B19 WIr (Pmma), (001) surface, 4.8 Å film by r2SCAN → surface energy 2.59 J/m2
LaPtAl (Pnma), (001) surface, 3.9 Å film by PBEsol → mean distance to the nearest neighbour 2.578 Å, distance between the film's outermost nuclei 3.006 Å, shortest distance between two atoms 2.514 Å
Ti₂Ta₂C₃ (P1̄), Sc substituting for Ta, 1 in 8 by HSE06 → substitution energy 0.02 eV
Pd3Au3Ga2 (P-62m), (10-10) surface, 6.1 Å film by r2SCAN → density of states within about 0.2 eV of the Fermi level 0.377 states/eV per atom
Sn2Si9C (P3m1), P substituting for Si (site 6 of 9), 1 in 27 by LDA (remark: doubtful: it includes the strain energy of another functional's geometry) → substitution energy 0.31 eV
InRhO₃ perovskite, (001) surface, 5.3 Å film by HSE06 → mean distance to the nearest neighbour 2.000 Å, distance between the film's outermost nuclei 4.256 Å, shortest distance between two atoms 1.941 Å
ScRhCoIn (F4̄3m), (110) surface, 8.8 Å film by SevenNet-0 (machine-learned potential) → surface energy 1.42 J/m2
NbMoN₂ (Pmma), neutral missing N atom (next to 2 Mo and 4 Nb), 32-atom cell, from the pure elements by HSE06 (remark: doubtful: it includes the strain energy of another functional's geometry) → formation energy 2.61 eV